{"compound": "O vacancy near the SiO2/strained-Si0.5Ge0.5(001) interface, strain set by Si", "system": "0.9 Å into the Si0.5Ge0.5 from interface 1, total charge 0, reaction: Si-Si + HF → Si-F + H-Si", "method": "RPBE + transition-state theory with a kT/h prefactor", "remark": "one path at one site in one model; not checked against measurements", "log10(k_reverse [s⁻¹]) at 125 °C, incl. ZPE": -13.0, "log10(k_reverse [s⁻¹]) at 400 °C, incl. ZPE": -2.2}
{"compound": "the reaction BHOC(CH3)(CHC(CH3)(O))* → BOC(CH3)(CHC(CH3)(O))* + H* on Ir(100)", "method": "harmonic transition-state theory on RPBE//rev-vdW-DF2", "remark": "the saddle is mainly another motion than the bond's breaking", "log₁₀ of the forward rate constant k_f (s⁻¹) at 200 °C": 12.6, "log₁₀ of the forward rate constant k_f (s⁻¹) at 300 °C": 12.7, "log₁₀ of the forward rate constant k_f (s⁻¹) at 400 °C": 12.7, "log10 of the site-normalized backward rate constant in s⁻¹ at unit coverages, 300 °C": 2.6}
{"compound": "HZO", "space_group": "#7", "system": "defect pair of aluminum on the hafnium site and yttrium on the zirconium site, polar orthorhombic phase, Hf and Zr in alternate (001) planes, charge -1, spin 1/2, about C1 symmetry, nucleus: Al with 6 O at 1.91 to 2.02 Å, part of the defect, 1.93 Å from the atom with the most spin", "method": "PBEsol on HSE06 geometries", "remark": "this charge is never the stable one; the isotropic part lacks core polarization", "isotropic component of the aluminum-27 hyperfine interaction [MHz]": -23.2, "²⁷Al anisotropic hyperfine constant b (A∥ = a + 2b) [MHz]": 0.75}
{"compound": "amorphous mixed oxide of indium, gallium and zinc in the atomic proportions 1:4:1", "system": "O atom (bonded to 1 Ga and 2 Zn at 1.79 to 1.95 Å), quenched, defect-free, sample ID 7", "method": "r²SCAN with semicore states", "remark": "such values missed their lab check; a learned potential made the glass", "C_Q (e²qQ/h) of ¹⁷O [MHz]": 3.55}
{"compound": "initially bare Mo(100), after adsorbing 7.6 Br per nm²", "system": "removal of one surface atom as MoBr4(g), 0.79 nm² cell", "method": "RPBE//r²SCAN+rVV10", "remark": "not checked against measurements; an upper bound; r2SCAN+rVV10's magnetism here may be an artefact", "minimum removal energy over the sites sampled, any ligands coming from the surface [eV]": 5.53}
{"compound": "diamond cubic Si", "space_group": "Fd-3m", "system": "Au on Si's site next to N on Si's site, net spin 2 μB at charge 0 and 1 μB at charge -1", "method": "DD-r²SCAN", "remark": "the spin is unsure; such barriers missed their lab check, and real ones can be far lower", "Marcus barrier height for electron trapping at the defect with charge 0 [eV]": 0.11, "Marcus barrier for hole capture in charge state -1 [eV]": 0.55}
{"compound": "overall deposition reaction PtF6(g) + 3 (CH3)3CNH2(g) → Pt(s) + 3 CH3C(CH2)NH2(g) + 3/2 C2H4(g) + 6 HF(g)", "method": "rev-vdW-DF2", "remark": "this method missed its lab check, putting depositions too far uphill", "electronic contribution to the reaction energy [eV]": -3.12, "reaction Gibbs energy at 200 °C with all gaseous species at partial pressures of 1 bar [eV]": -8.26, "reaction Gibbs energy at 300 °C with all gaseous species at partial pressures of 1 bar [eV]": -9.24, "reaction Gibbs energy at 400 °C with all gaseous species at partial pressures of 1 bar [eV]": -10.23}
{"compound": "HfO2", "space_group": "Pca21", "system": "N on O's site next to Si on Hf's site, charge -1, at a 4-fold site of O, C1 symmetry, local vibrational mode: the 3rd highest of 3", "method": "HSE06 at r²SCAN's lattice", "remark": "its lab check passed, but had no case like this; the structure may be metastable in r2SCAN; may lie within the host's longitudinal optical band", "ν_harm [cm-1]": 808}